Simulation summary

compound  space group  system  functional  result  observed
In3SbTe6  No. 160  -  LDA  average DOS within approximately ±0.2 eV of the Fermi level 0.282 states/eV per atom  -
AuCu3-type In3Y  No. 221  -  PBEsol  average DOS within approximately ±0.2 eV of the Fermi level 0.470 states/eV per atom; G_Hill 30.38 GPa; isotropic Young's modulus in the Voigt–Reuss–Hill (VRH) scheme 78.48 GPa; elastic stiffness coefficient c11 100.2 GPa; elastic stiffness coefficient c12 43.97 GPa; elastic stiffness coefficient c44 31.99 GPa  -
AuYO2  P3m1  -  LAK  average DOS within approximately ±0.2 eV of the Fermi level 0.229 states/eV per atom; average band velocity magnitude at EF 3.710 10⁵ m/s  -
AgCaGe  No. 189  -  rSCAN  average DOS within approximately ±0.2 eV of the Fermi level 0.482 states/eV per atom  -
ordered Sn0.375Ge0.375Si0.25  No. 156  -1% biaxial strain in the (11-20) plane  r²SCAN  average DOS within approximately ±0.2 eV of the Fermi level 0.040 states/eV per atom  -
cubic perovskite lanthanum manganite  -  -  PBEsol  average DOS within approximately ±0.2 eV of the Fermi level 0.242 states/eV per atom; spin polarization around the Fermi energy -28.44 %; maximum atom-resolved spin moment 3.028 μ_B  LaMnO3 (perovskite, Pnma): ordered moment 3.9 μB (for Mn)
PbGe  F-43m  on the lattice of SnGe  PBE  average DOS within approximately ±0.2 eV of the Fermi level 0.145 states/eV per atom  -
MoVLa2N4  No. 187  +3% biaxial strain in the (0001) plane  rSCAN  average DOS within approximately ±0.2 eV of the Fermi level 0.416 states/eV per atom; strain energy 14.39 meV per atom; average of the two in-plane principal stresses (tension taken as positive) 5.711 GPa  -